Relaxed structures from a DFT study of these cases, among others:
- the reaction AlBr2* + F* + HBr(g) → AlBr3* + HF(g) at a top Al atom (originally bonded to 6 F) on α-AlF3(01-12) at its sixfold site
- the reaction AlBr3* → Al vacancy + AlBr3(g) at a top Al atom (originally bonded to 6 F) on α-AlF3(01-12) at its sixfold site
- the reaction Al* + 3 F* → Al vacancy + AlF3(g) at a top Al atom (originally bonded to 6 F) on α-AlF3(01-12) at its sixfold site
- the reaction Al* + 3 F* + 3 HBr(g) → Al vacancy + AlBr3(g) + 3 HF(g) at a top Al atom (originally bonded to 6 F) on α-AlF3(01-12) at its sixfold site
- the vacancy left by removing a top Al atom (originally bonded to 6 F) and 3 F on α-AlF3(01-12) at its sixfold site
- the etch reaction AlF3(s) + 3 HBr(g) → AlBr3(g) + 3 HF(g) of bulk AlF3 (R-3c)
- gaseous AlBr3
- the reaction AlBr2* + F* + SiBr4(g) → AlBr3* + SiFBr3(g) at a top Al atom (originally bonded to 6 F) on α-AlF3(01-12) at its sixfold site

They can include metastable forms and reference structures, such as a clean host or a free molecule. Learned potentials proposed many of the starting structures, and made any amorphous part.

A slab (Al48Br3F141), relaxed in r2SCAN+rVV10 with the first 56 atoms held:
192
Lattice="13.872 0 0 0.5614 13.8607 0 0 0 30" pbc="T T F"
F 6.68 0.451 6
F 13.616 0.451 6.001
F 3.353 3.916 6
F 10.285 3.914 6.001
F 6.958 7.379 6.001
F 13.898 7.383 6
F 3.633 10.847 6
F 10.57 10.849 6
F 1.965 0.369 7.363
F 8.901 0.369 7.363
F 3.991 1.794 7.396
F 10.927 1.794 7.397
F 5.574 3.834 7.363
F 12.509 3.834 7.362
F 0.663 5.26 7.395
F 7.6 5.259 7.396
F 2.246 7.3 7.363
F 9.181 7.299 7.362
F 4.272 8.725 7.396
F 11.207 8.725 7.395
F 5.854 10.765 7.363
F 12.791 10.765 7.363
F 0.944 12.19 7.396
F 7.88 12.19 7.396
Al 0.153 0.141 7.579
Al 7.089 0.141 7.579
Al 3.762 3.606 7.579
Al 10.697 3.606 7.58
Al 0.434 7.072 7.579
Al 7.37 7.071 7.579
Al 4.042 10.536 7.579
Al 10.978 10.537 7.579
Al 3.605 0.18 7.966
Al 10.541 0.18 7.967
Al 0.277 3.646 7.966
Al 7.214 3.645 7.967
Al 3.886 7.111 7.966
Al 10.822 7.111 7.965
Al 0.559 10.576 7.966
Al 7.494 10.576 7.966
F 6.93 1.913 8.076
F 13.866 1.913 8.076
F 2.002 3.298 8.083
F 8.938 3.297 8.086
F 3.603 5.378 8.076
F 10.539 5.378 8.075
F 5.611 6.763 8.085
F 12.546 6.763 8.082
F 7.211 8.843 8.075
F 14.147 8.843 8.077
F 2.283 10.227 8.084
F 9.219 10.228 8.083
F 3.883 12.308 8.076
F 10.819 12.308 8.077
F 5.891 13.693 8.084
F 12.827 13.693 8.084
F 4.146 3.338 9.42
F 11.076 3.346 9.424
F 0.81 6.808 9.417
F 7.745 6.801 9.421
F 4.413 10.272 9.419
F 11.341 10.258 9.436
F 1.107 13.745 9.437
F 8.024 13.736 9.422
F 3.31 0.603 9.623
F 10.256 0.584 9.628
F 6.904 4.072 9.614
F 13.83 4.064 9.609
F 3.569 7.536 9.614
F 10.509 7.525 9.621
F 7.18 11.014 9.606
F 14.109 10.997 9.613
F 2.136 4.072 10.841
F 5.475 0.605 10.922
F 12.417 0.606 10.873
F 0.678 2.014 10.934
F 7.606 2.016 10.883
F 9.069 4.064 10.896
F 4.273 5.486 10.885
F 11.2 5.471 10.915
F 5.73 7.532 10.881
F 12.662 7.531 10.883
F 0.948 8.947 10.874
F 7.871 8.946 10.857
F 2.403 10.994 10.877
F 9.343 10.987 10.915
F 4.554 12.418 10.886
F 11.507 12.388 10.868
Al 7.236 0.272 11.145
Al 3.88 3.744 11.133
Al 10.821 3.72 11.147
Al 0.546 7.214 11.13
Al 7.483 7.209 11.135
Al 4.15 10.677 11.133
Al 0.271 0.271 11.168
Al 11.099 10.677 11.164
Al 7.351 3.745 11.344
Al 0.421 3.759 11.328
Al 4.016 7.215 11.349
Al 0.686 10.675 11.344
Al 7.615 10.677 11.326
Al 3.754 0.284 11.364
Al 10.717 0.252 11.409
Al 10.952 7.206 11.36
F 3.495 2.047 11.619
F 10.436 2.034 11.613
F 5.596 3.424 11.604
F 12.545 3.422 11.608
F 7.098 5.51 11.609
F 14.027 5.522 11.584
F 2.262 6.889 11.61
F 9.198 6.892 11.615
F 3.762 8.978 11.613
F 10.707 8.971 11.644
F 5.861 10.349 11.582
F 12.814 10.332 11.618
F 7.374 12.439 11.61
F 14.323 12.429 11.609
F 2.56 13.823 11.641
F 9.499 13.797 11.601
F 7.004 0.736 12.907
F 13.819 0.672 12.941
F 10.52 4.134 12.91
F 3.571 4.201 12.873
F 7.186 7.671 12.874
F 14.106 7.676 12.867
F 3.856 11.146 12.872
F 10.826 11.162 12.93
F 0.865 3.572 13.024
F 7.936 10.373 13.032
F 4.167 0.018 13.088
F 7.723 3.474 13.062
F 4.4 6.946 13.069
F 11.323 6.9 13.087
F 1.065 10.398 13.066
F 11.663 13.84 13.062
F 12.652 4.114 14.327
F 8.208 12.517 14.348
F 5.716 4.115 14.404
F 0.972 5.644 14.4
F 7.858 5.605 14.399
F 2.394 7.607 14.423
F 11.571 9.014 14.379
F 4.552 9.079 14.41
F 5.998 11.044 14.432
F 12.91 11.101 14.428
F 1.184 12.541 14.381
F 2.187 0.626 14.456
F 4.285 2.148 14.452
Al 3.978 3.889 14.525
Al 7.577 7.337 14.525
Al 0.653 7.37 14.514
F 9.328 7.54 14.474
Al 4.255 10.812 14.521
Al 0.469 0.435 14.584
Al 7.355 0.384 14.56
Al 10.927 3.901 14.57
Al 11.192 10.707 14.569
F 9.123 0.605 14.757
F 11.207 2.144 14.828
Al 0.563 3.921 14.848
Al 3.94 0.389 14.936
F 0.296 2.157 14.903
Al 7.468 3.864 14.892
Al 4.157 7.336 14.91
Al 11.113 7.312 14.925
F 9.505 10.258 14.866
Al 0.816 10.802 14.893
Al 7.761 10.758 14.853
F 9.267 3.586 15.05
F 5.731 0.051 15.115
F 7.183 2.055 15.098
F 2.359 3.585 15.11
F 3.844 5.54 15.12
F 5.949 6.996 15.089
F 12.914 6.985 15.097
F 0.484 9.007 15.105
F 7.395 8.973 15.127
F 2.624 10.492 15.069
F 4.144 12.454 15.141
F 10.805 5.524 15.201
Al 10.615 0.72 15.786
F 0.193 4.274 16.432
F 7.581 11.22 16.44
Br 10.816 12.187 16.416
Br 12.952 0.201 16.494
F 3.671 0.789 16.527
F 7.184 4.258 16.482
F 3.877 7.759 16.493
F 10.86 7.797 16.495
F 0.579 11.142 16.501
Br 9.807 1.677 17.664

A slab (Al48Br3F141), relaxed in r2SCAN+rVV10 with the first 56 atoms held:
192
Lattice="13.872 0 0 0.5614 13.8607 0 0 0 30" pbc="T T F"
F 6.68 0.451 6
F 13.616 0.451 6.001
F 3.353 3.916 6
F 10.285 3.914 6.001
F 6.958 7.379 6.001
F 13.898 7.383 6
F 3.633 10.847 6
F 10.57 10.849 6
F 1.965 0.369 7.363
F 8.901 0.369 7.363
F 3.991 1.794 7.396
F 10.927 1.794 7.397
F 5.574 3.834 7.363
F 12.509 3.834 7.362
F 0.663 5.26 7.395
F 7.6 5.259 7.396
F 2.246 7.3 7.363
F 9.181 7.299 7.362
F 4.272 8.725 7.396
F 11.207 8.725 7.395
F 5.854 10.765 7.363
F 12.791 10.765 7.363
F 0.944 12.19 7.396
F 7.88 12.19 7.396
Al 0.153 0.141 7.579
Al 7.089 0.141 7.579
Al 3.762 3.606 7.579
Al 10.697 3.606 7.58
Al 0.434 7.072 7.579
Al 7.37 7.071 7.579
Al 4.042 10.536 7.579
Al 10.978 10.537 7.579
Al 3.605 0.18 7.966
Al 10.541 0.18 7.967
Al 0.277 3.646 7.966
Al 7.214 3.645 7.967
Al 3.886 7.111 7.966
Al 10.822 7.111 7.965
Al 0.559 10.576 7.966
Al 7.494 10.576 7.966
F 6.93 1.913 8.076
F 13.866 1.913 8.076
F 2.002 3.298 8.083
F 8.938 3.297 8.086
F 3.603 5.378 8.076
F 10.539 5.378 8.075
F 5.611 6.763 8.085
F 12.546 6.763 8.082
F 7.211 8.843 8.075
F 14.147 8.843 8.077
F 2.283 10.227 8.084
F 9.219 10.228 8.083
F 3.883 12.308 8.076
F 10.819 12.308 8.077
F 5.891 13.693 8.084
F 12.827 13.693 8.084
F 4.147 3.334 9.415
F 11.075 3.327 9.426
F 0.811 6.806 9.414
F 7.749 6.799 9.416
F 4.416 10.268 9.415
F 11.346 10.287 9.445
F 1.08 13.749 9.445
F 8.043 13.732 9.423
F 3.289 0.601 9.617
F 6.902 4.073 9.61
F 13.828 4.061 9.608
F 3.569 7.537 9.612
F 10.51 7.544 9.614
F 7.183 11.016 9.604
F 14.11 10.999 9.612
F 10.269 0.569 9.65
F 2.137 4.065 10.834
F 7.88 8.946 10.849
F 5.464 0.6 10.86
F 0.665 2.009 10.932
F 7.61 2.01 10.87
F 9.072 4.051 10.88
F 4.277 5.482 10.874
F 11.212 5.479 10.856
F 5.735 7.529 10.871
F 12.668 7.538 10.878
F 0.953 8.944 10.861
F 2.407 10.994 10.87
F 9.349 10.995 10.914
F 4.554 12.413 10.874
F 12.394 0.594 10.963
F 11.505 12.414 10.968
Al 7.217 0.275 11.137
Al 3.882 3.741 11.129
Al 10.826 3.738 11.14
Al 0.551 7.213 11.128
Al 7.488 7.207 11.129
Al 4.153 10.672 11.13
Al 0.276 0.266 11.178
Al 11.099 10.672 11.176
Al 7.351 3.742 11.335
Al 0.424 3.76 11.328
Al 4.021 7.211 11.345
Al 10.959 7.202 11.348
Al 0.694 10.667 11.341
Al 7.617 10.674 11.322
Al 3.757 0.279 11.352
Al 10.696 0.271 11.461
F 3.497 2.041 11.613
F 5.598 3.417 11.593
F 12.544 3.424 11.607
F 7.104 5.506 11.601
F 14.025 5.522 11.578
F 2.267 6.884 11.604
F 9.205 6.884 11.6
F 3.765 8.974 11.608
F 10.708 8.967 11.641
F 5.865 10.346 11.575
F 12.818 10.331 11.613
F 7.38 12.44 11.598
F 14.324 12.421 11.611
F 2.562 13.816 11.636
F 10.442 2.041 11.665
F 9.495 13.823 11.656
F 6.889 0.732 12.874
F 13.822 0.666 12.941
F 3.581 4.199 12.866
F 10.539 4.232 12.868
F 7.194 7.674 12.861
F 14.118 7.674 12.864
F 3.87 11.141 12.868
F 10.826 11.149 12.933
F 7.722 3.45 13.04
F 0.874 3.579 13.017
F 7.93 10.378 13.026
F 4.197 0.008 13.064
F 4.411 6.938 13.059
F 11.334 6.875 13.066
F 1.084 10.375 13.053
F 11.077 0.018 13.251
F 12.684 4.172 14.339
F 7.863 5.595 14.349
F 11.603 8.98 14.318
F 1.25 12.522 14.333
F 2.218 0.64 14.368
F 9.043 0.653 14.405
F 4.308 2.148 14.437
F 5.733 4.121 14.398
F 1.004 5.647 14.399
F 2.41 7.613 14.415
F 4.572 9.072 14.389
F 12.929 11.07 14.404
F 8.164 12.516 14.357
Al 7.3 0.393 14.519
F 11.261 2.187 14.47
Al 3.999 3.89 14.517
Al 10.952 3.936 14.522
Al 7.587 7.322 14.51
Al 0.67 7.369 14.513
F 9.339 7.521 14.457
Al 4.266 10.805 14.519
F 6.007 11.039 14.466
Al 0.518 0.426 14.568
Al 11.204 10.654 14.559
F 9.51 10.185 14.829
Al 3.934 0.391 14.92
F 0.345 2.161 14.89
Al 0.589 3.925 14.853
Al 7.491 3.857 14.872
Al 4.173 7.335 14.902
Al 11.128 7.305 14.91
Al 7.779 10.737 14.857
Al 0.838 10.8 14.877
F 9.29 3.6 14.965
F 5.706 0.053 15.138
F 7.161 2.057 15.088
F 2.385 3.585 15.103
F 3.856 5.541 15.113
F 5.96 6.979 15.076
F 12.929 6.974 15.087
F 0.498 9.003 15.105
F 7.393 8.954 15.113
F 2.641 10.467 15.065
F 4.135 12.454 15.12
Al 10.679 0.624 15.177
F 10.813 5.534 15.211
Br 10.776 12.237 16.231
Br 12.906 0.167 16.323
F 0.239 4.277 16.44
F 3.598 0.795 16.496
F 7.239 4.281 16.458
F 3.898 7.766 16.483
F 10.878 7.847 16.462
F 0.604 11.158 16.48
F 7.638 11.171 16.454
Br 9.908 1.6 17.167

A slab (Al48Br3F141), relaxed in r2SCAN+rVV10 with the first 56 atoms held:
192
Lattice="13.872 0 0 0.5614 13.8607 0 0 0 30" pbc="T T F"
F 6.68 0.451 6
F 13.616 0.451 6.001
F 3.353 3.916 6
F 10.285 3.914 6.001
F 6.958 7.379 6.001
F 13.898 7.383 6
F 3.633 10.847 6
F 10.57 10.849 6
F 1.965 0.369 7.363
F 8.901 0.369 7.363
F 3.991 1.794 7.396
F 10.927 1.794 7.397
F 5.574 3.834 7.363
F 12.509 3.834 7.362
F 0.663 5.26 7.395
F 7.6 5.259 7.396
F 2.246 7.3 7.363
F 9.181 7.299 7.362
F 4.272 8.725 7.396
F 11.207 8.725 7.395
F 5.854 10.765 7.363
F 12.791 10.765 7.363
F 0.944 12.19 7.396
F 7.88 12.19 7.396
Al 0.153 0.141 7.579
Al 7.089 0.141 7.579
Al 3.762 3.606 7.579
Al 10.697 3.606 7.58
Al 0.434 7.072 7.579
Al 7.37 7.071 7.579
Al 4.042 10.536 7.579
Al 10.978 10.537 7.579
Al 3.605 0.18 7.966
Al 10.541 0.18 7.967
Al 0.277 3.646 7.966
Al 7.214 3.645 7.967
Al 3.886 7.111 7.966
Al 10.822 7.111 7.965
Al 0.559 10.576 7.966
Al 7.494 10.576 7.966
F 6.93 1.913 8.076
F 13.866 1.913 8.076
F 2.002 3.298 8.083
F 8.938 3.297 8.086
F 3.603 5.378 8.076
F 10.539 5.378 8.075
F 5.611 6.763 8.085
F 12.546 6.763 8.082
F 7.211 8.843 8.075
F 14.147 8.843 8.077
F 2.283 10.227 8.084
F 9.219 10.228 8.083
F 3.883 12.308 8.076
F 10.819 12.308 8.077
F 5.891 13.693 8.084
F 12.827 13.693 8.084
F 4.139 3.344 9.424
F 11.074 3.353 9.425
F 0.809 6.798 9.423
F 7.747 6.812 9.423
F 4.427 10.272 9.418
F 11.341 10.253 9.439
F 1.11 13.729 9.418
F 8.003 13.749 9.432
F 3.317 0.61 9.621
F 10.244 0.581 9.619
F 6.895 4.074 9.61
F 13.831 4.07 9.612
F 3.569 7.537 9.615
F 10.515 7.511 9.628
F 7.194 11.009 9.612
F 14.115 11.001 9.612
F 12.404 0.587 10.848
F 0.676 2.011 10.879
F 7.594 2.024 10.917
F 2.122 4.065 10.862
F 9.066 4.076 10.888
F 4.269 5.491 10.887
F 5.73 7.546 10.883
F 12.666 7.507 10.891
F 0.953 8.936 10.866
F 7.884 8.955 10.873
F 2.418 10.998 10.852
F 9.356 10.988 10.935
F 4.564 12.424 10.886
F 11.515 12.378 10.862
F 5.474 0.621 10.954
F 11.195 5.459 10.955
Al 0.264 0.271 11.13
Al 3.871 3.751 11.138
Al 0.549 7.201 11.137
Al 7.484 7.223 11.137
Al 4.163 10.68 11.129
Al 7.229 0.274 11.168
Al 10.811 3.708 11.154
Al 11.115 10.671 11.173
Al 0.411 3.737 11.341
Al 7.343 3.764 11.333
Al 0.706 10.669 11.334
Al 7.628 10.686 11.341
Al 10.697 0.242 11.388
Al 3.748 0.291 11.361
Al 4.018 7.22 11.352
Al 10.954 7.2 11.372
F 10.416 2.024 11.582
F 3.487 2.054 11.622
F 5.587 3.44 11.61
F 12.537 3.403 11.605
F 7.085 5.531 11.595
F 14.039 5.501 11.615
F 2.266 6.888 11.617
F 9.197 6.898 11.625
F 3.764 8.982 11.613
F 5.873 10.348 11.595
F 12.837 10.322 11.609
F 7.358 12.438 11.614
F 14.335 12.429 11.613
F 2.553 13.824 11.618
F 9.486 13.775 11.564
F 10.723 8.965 11.65
F 13.8 0.742 12.868
F 10.52 4.056 12.942
F 3.525 4.215 12.871
F 7.184 7.696 12.88
F 14.106 7.671 12.874
F 10.863 11.143 12.944
F 3.867 11.153 12.864
F 7.049 0.697 12.956
F 7.745 3.557 13.038
F 1.152 10.382 13.037
F 11.571 13.852 13.047
F 4.153 0.039 13.088
F 0.801 3.461 13.063
F 4.404 6.946 13.075
F 11.33 6.903 13.102
F 7.969 10.407 13.06
F 2.119 0.681 14.323
F 5.676 4.219 14.315
F 13.004 11.047 14.273
F 8.206 12.589 14.345
F 12.623 3.989 14.387
F 0.916 5.599 14.377
F 7.862 5.653 14.429
F 2.387 7.566 14.428
F 11.556 9.009 14.444
F 4.567 9.091 14.384
F 1.25 12.553 14.364
Al 0.4 0.42 14.488
F 4.262 2.182 14.476
Al 3.953 3.921 14.519
Al 0.645 7.34 14.52
Al 7.587 7.39 14.533
F 9.339 7.572 14.46
Al 4.268 10.825 14.513
F 6.008 11.08 14.462
Al 10.885 3.827 14.617
Al 11.286 10.721 14.588
Al 7.205 0.41 14.677
Al 7.412 3.919 14.842
Al 3.824 0.418 14.913
F 6.977 2.154 14.893
Al 0.533 3.858 14.89
Al 11.105 7.285 14.941
Al 4.16 7.353 14.911
F 9.572 10.458 14.949
Al 0.861 10.791 14.852
Al 7.799 10.828 14.873
F 11.142 2.089 15.012
F 0.262 2.051 15.126
F 2.331 3.582 15.103
F 9.206 3.572 15.078
F 12.908 6.981 15.123
F 5.959 7.053 15.103
F 0.508 8.996 15.104
F 7.458 9.031 15.141
F 2.648 10.464 15.072
F 4.078 12.472 15.104
F 5.595 0.059 15.186
F 12.688 0.081 15.206
F 10.801 5.482 15.181
F 3.826 5.557 15.155
Al 11.226 0.594 16.082
F 7.096 4.245 16.443
F 0.598 11.229 16.433
Br 8.77 0.684 16.479
F 3.445 0.802 16.485
F 0.202 4.296 16.459
F 10.818 7.713 16.522
F 3.877 7.803 16.485
F 7.588 11.296 16.455
Br 11.45 11.988 16.6
Br 11.95 1.45 18.02

A slab (Al48Br3F141), relaxed in r2SCAN+rVV10 with the first 56 atoms held:
192
Lattice="13.872 0 0 0.5614 13.8607 0 0 0 30" pbc="T T F"
F 6.68 0.451 6
F 13.616 0.451 6.001
F 3.353 3.916 6
F 10.285 3.914 6.001
F 6.958 7.379 6.001
F 13.898 7.383 6
F 3.633 10.847 6
F 10.57 10.849 6
F 1.965 0.369 7.363
F 8.901 0.369 7.363
F 3.991 1.794 7.396
F 10.927 1.794 7.397
F 5.574 3.834 7.363
F 12.509 3.834 7.362
F 0.663 5.26 7.395
F 7.6 5.259 7.396
F 2.246 7.3 7.363
F 9.181 7.299 7.362
F 4.272 8.725 7.396
F 11.207 8.725 7.395
F 5.854 10.765 7.363
F 12.791 10.765 7.363
F 0.944 12.19 7.396
F 7.88 12.19 7.396
Al 0.153 0.141 7.579
Al 7.089 0.141 7.579
Al 3.762 3.606 7.579
Al 10.697 3.606 7.58
Al 0.434 7.072 7.579
Al 7.37 7.071 7.579
Al 4.042 10.536 7.579
Al 10.978 10.537 7.579
Al 3.605 0.18 7.966
Al 10.541 0.18 7.967
Al 0.277 3.646 7.966
Al 7.214 3.645 7.967
Al 3.886 7.111 7.966
Al 10.822 7.111 7.965
Al 0.559 10.576 7.966
Al 7.494 10.576 7.966
F 6.93 1.913 8.076
F 13.866 1.913 8.076
F 2.002 3.298 8.083
F 8.938 3.297 8.086
F 3.603 5.378 8.076
F 10.539 5.378 8.075
F 5.611 6.763 8.085
F 12.546 6.763 8.082
F 7.211 8.843 8.075
F 14.147 8.843 8.077
F 2.283 10.227 8.084
F 9.219 10.228 8.083
F 3.883 12.308 8.076
F 10.819 12.308 8.077
F 5.891 13.693 8.084
F 12.827 13.693 8.084
F 4.132 3.336 9.416
F 11.063 3.341 9.43
F 0.807 6.794 9.415
F 7.75 6.805 9.412
F 4.422 10.269 9.42
F 11.373 10.282 9.415
F 1.082 13.741 9.447
F 8.027 13.755 9.459
F 3.307 0.594 9.625
F 10.276 0.582 9.641
F 6.895 4.072 9.607
F 13.823 4.055 9.61
F 3.558 7.539 9.61
F 10.499 7.528 9.611
F 7.177 11.014 9.606
F 14.118 10.998 9.614
F 2.114 4.055 10.843
F 5.725 7.54 10.846
F 7.893 8.955 10.837
F 9.362 11.007 10.84
F 5.469 0.604 10.929
F 0.664 1.994 10.937
F 7.605 2.018 10.911
F 9.06 4.072 10.897
F 4.256 5.482 10.875
F 11.195 5.476 10.892
F 12.66 7.517 10.873
F 0.945 8.933 10.856
F 2.414 10.98 10.881
F 4.57 12.413 10.884
F 12.411 0.604 10.961
F 11.536 12.428 10.957
Al 3.861 3.739 11.131
Al 0.546 7.198 11.126
Al 7.475 7.223 11.121
Al 4.174 10.672 11.135
Al 11.105 10.674 11.122
Al 0.288 0.252 11.185
Al 7.224 0.282 11.213
Al 10.808 3.741 11.152
Al 0.407 3.739 11.333
Al 7.327 3.757 11.329
Al 4.019 7.211 11.341
Al 10.943 7.206 11.343
Al 0.701 10.653 11.343
Al 7.647 10.68 11.327
Al 3.761 0.279 11.374
Al 10.705 0.295 11.423
F 3.479 2.041 11.616
F 10.425 2.049 11.636
F 5.57 3.43 11.585
F 12.53 3.411 11.593
F 7.076 5.53 11.58
F 14.03 5.503 11.598
F 2.263 6.885 11.605
F 9.187 6.896 11.608
F 3.776 8.974 11.615
F 10.702 8.972 11.589
F 5.893 10.342 11.598
F 12.816 10.331 11.604
F 7.398 12.429 11.617
F 14.327 12.409 11.62
F 2.566 13.801 11.636
F 9.528 13.803 11.65
F 7.157 7.736 12.842
F 10.796 11.132 12.846
F 3.518 4.197 12.866
F 10.54 4.163 12.917
F 14.102 7.667 12.854
F 3.872 11.151 12.861
F 13.853 0.633 12.968
F 6.934 0.7 12.956
F 0.821 3.492 13.039
F 7.666 3.509 13.024
F 8.076 10.38 13.028
F 4.138 0.024 13.103
F 4.43 6.928 13.053
F 11.303 6.886 13.062
F 1.056 10.343 13.063
F 11.176 0.183 13.237
F 9.113 0.901 14.139
F 12.63 4.194 14.239
F 11.533 9.051 14.163
F 5.653 4.166 14.343
F 7.791 5.686 14.289
F 2.407 7.577 14.339
F 6.056 11.07 14.325
F 1.275 12.457 14.341
F 8.253 12.544 14.303
F 0.952 5.61 14.402
F 9.317 7.602 14.445
F 4.618 9.075 14.372
F 2.176 0.599 14.527
F 4.251 2.162 14.481
Al 3.927 3.895 14.521
Al 0.668 7.335 14.492
Al 7.557 7.405 14.493
Al 11.209 10.736 14.47
Al 4.327 10.81 14.494
F 12.945 10.988 14.549
Al 0.469 0.348 14.616
Al 10.888 4.119 14.623
Al 7.408 0.44 14.685
Al 0.501 3.868 14.841
Al 7.397 3.941 14.828
Al 7.812 10.836 14.845
F 9.181 3.763 14.901
Al 4.157 7.344 14.885
Al 11.113 7.436 14.873
Al 0.907 10.731 14.908
Al 3.962 0.382 14.968
F 0.223 2.064 14.996
F 2.701 10.427 15.022
F 10.949 12.402 14.972
F 5.733 0.073 15.127
Al 10.511 0.308 15.065
F 7.125 2.162 15.062
F 2.303 3.57 15.105
F 3.81 5.547 15.126
F 12.899 7.029 15.05
F 5.947 7.055 15.112
F 0.547 8.954 15.13
F 7.438 9.041 15.096
F 9.604 10.397 15.07
F 4.187 12.428 15.156
F 10.776 5.705 15.271
Br 11.25 2.458 16.197
Br 13.274 13.565 16.245
F 13.992 4.257 16.413
F 7.144 4.404 16.409
F 3.815 7.793 16.448
F 10.928 8.083 16.397
F 7.499 11.246 16.424
F 0.772 11.055 16.531
F 3.672 0.772 16.558
Br 8.721 0.119 16.825

A slab (Al48Br3F141), relaxed in r2SCAN+rVV10 with the first 56 atoms held:
192
Lattice="13.872 0 0 0.5614 13.8607 0 0 0 30" pbc="T T F"
F 6.68 0.451 6
F 13.616 0.451 6.001
F 3.353 3.916 6
F 10.285 3.914 6.001
F 6.958 7.379 6.001
F 13.898 7.383 6
F 3.633 10.847 6
F 10.57 10.849 6
F 1.965 0.369 7.363
F 8.901 0.369 7.363
F 3.991 1.794 7.396
F 10.927 1.794 7.397
F 5.574 3.834 7.363
F 12.509 3.834 7.362
F 0.663 5.26 7.395
F 7.6 5.259 7.396
F 2.246 7.3 7.363
F 9.181 7.299 7.362
F 4.272 8.725 7.396
F 11.207 8.725 7.395
F 5.854 10.765 7.363
F 12.791 10.765 7.363
F 0.944 12.19 7.396
F 7.88 12.19 7.396
Al 0.153 0.141 7.579
Al 7.089 0.141 7.579
Al 3.762 3.606 7.579
Al 10.697 3.606 7.58
Al 0.434 7.072 7.579
Al 7.37 7.071 7.579
Al 4.042 10.536 7.579
Al 10.978 10.537 7.579
Al 3.605 0.18 7.966
Al 10.541 0.18 7.967
Al 0.277 3.646 7.966
Al 7.214 3.645 7.967
Al 3.886 7.111 7.966
Al 10.822 7.111 7.965
Al 0.559 10.576 7.966
Al 7.494 10.576 7.966
F 6.93 1.913 8.076
F 13.866 1.913 8.076
F 2.002 3.298 8.083
F 8.938 3.297 8.086
F 3.603 5.378 8.076
F 10.539 5.378 8.075
F 5.611 6.763 8.085
F 12.546 6.763 8.082
F 7.211 8.843 8.075
F 14.147 8.843 8.077
F 2.283 10.227 8.084
F 9.219 10.228 8.083
F 3.883 12.308 8.076
F 10.819 12.308 8.077
F 5.891 13.693 8.084
F 12.827 13.693 8.084
F 4.139 3.344 9.425
F 11.068 3.339 9.436
F 0.808 6.808 9.424
F 7.743 6.805 9.423
F 11.346 10.25 9.427
F 4.419 10.281 9.424
F 1.097 13.747 9.439
F 7.992 13.751 9.44
F 3.341 0.599 9.632
F 10.226 0.643 9.584
F 6.91 4.062 9.618
F 13.829 4.064 9.613
F 3.572 7.536 9.616
F 10.513 7.491 9.624
F 7.187 11.012 9.612
F 14.122 11.006 9.615
F 11.489 12.377 10.832
F 12.406 0.595 10.877
F 0.674 2.014 10.901
F 7.602 2.014 10.911
F 2.127 4.072 10.857
F 9.069 4.053 10.91
F 11.207 5.449 10.94
F 4.27 5.489 10.893
F 5.732 7.538 10.883
F 12.664 7.507 10.892
F 0.948 8.95 10.876
F 7.882 8.946 10.867
F 2.414 11.008 10.875
F 9.349 10.983 10.9
F 4.576 12.426 10.909
F 5.479 0.623 11.023
Al 3.872 3.749 11.143
Al 0.549 7.212 11.142
Al 7.484 7.211 11.141
Al 4.161 10.684 11.144
Al 0.289 0.28 11.177
Al 7.227 0.274 11.186
Al 10.817 3.714 11.167
Al 11.096 10.635 11.161
Al 10.678 0.261 11.258
Al 0.417 3.751 11.343
Al 7.626 10.676 11.341
Al 3.749 0.288 11.393
Al 7.343 3.75 11.356
Al 4.019 7.221 11.357
Al 10.954 7.178 11.375
Al 0.701 10.68 11.351
F 9.509 13.767 11.515
F 10.429 2.005 11.607
F 3.479 2.052 11.623
F 5.587 3.426 11.608
F 12.539 3.396 11.607
F 7.087 5.514 11.604
F 14.032 5.512 11.605
F 2.265 6.894 11.616
F 9.195 6.871 11.618
F 10.708 8.932 11.603
F 3.764 8.985 11.615
F 5.873 10.347 11.595
F 12.822 10.343 11.604
F 7.379 12.439 11.63
F 14.324 12.444 11.62
F 2.564 13.811 11.625
F 0.038 0.751 12.949
F 10.517 4.079 12.939
F 3.553 4.205 12.882
F 7.191 7.684 12.878
F 14.107 7.69 12.876
F 10.793 10.97 12.929
F 3.861 11.155 12.882
F 7.167 0.717 12.978
F 0.83 3.505 13.047
F 7.981 10.395 13.048
F 4.087 0.036 13.135
F 7.719 3.495 13.068
F 11.314 6.891 13.105
F 4.409 6.96 13.075
F 1.109 10.412 13.063
Br 11.734 13.555 13.507
F 12.643 4.126 14.322
F 5.694 4.121 14.392
F 0.959 5.635 14.352
F 7.845 5.626 14.385
F 2.399 7.59 14.419
F 4.549 9.098 14.427
F 12.949 10.957 14.368
F 6.013 11.066 14.399
F 8.262 12.543 14.391
F 1.08 12.571 14.425
F 4.231 2.155 14.476
Al 3.957 3.899 14.538
Al 0.655 7.361 14.523
Al 7.577 7.361 14.535
F 9.326 7.549 14.5
F 11.525 8.987 14.451
Al 4.27 10.832 14.533
F 2.103 0.59 14.641
Al 10.916 3.899 14.62
Al 11.219 10.699 14.626
Al 7.403 0.405 14.688
Al 0.35 0.452 14.653
Al 0.534 3.926 14.87
Al 7.45 3.895 14.899
Al 4.157 7.348 14.922
Al 0.822 10.799 14.909
Al 7.771 10.801 14.876
Al 3.915 0.398 14.995
F 11.23 2.208 14.981
Al 11.106 7.299 14.972
F 9.521 10.368 14.976
F 5.736 0.07 15.108
F 7.147 2.105 15.098
F 0.252 2.157 15.073
F 2.33 3.606 15.119
F 9.242 3.596 15.084
F 3.843 5.55 15.135
F 5.95 7.028 15.103
F 12.917 6.987 15.114
F 0.53 8.994 15.137
F 7.414 9.006 15.124
F 2.628 10.532 15.077
F 10.796 5.521 15.226
F 4.169 12.457 15.19
F 9.055 0.597 15.33
F 12.803 0.271 15.714
Al 10.923 0.607 15.866
F 14.047 4.376 16.431
F 7.152 4.327 16.477
F 3.867 7.773 16.501
F 0.558 11.195 16.499
F 7.52 11.259 16.455
F 3.745 0.806 16.594
F 10.84 7.74 16.551
Br 11.219 12.07 16.602
Br 10.725 1.54 17.912
